When the (021) facet of In5Te3 (Cmcm) is calculated with r2SCAN+rVV10, the specific surface energy is 0.37 J/m^2.
We ran r2SCAN on perovskite VErO3 and found that its compression modulus is 206 GPa.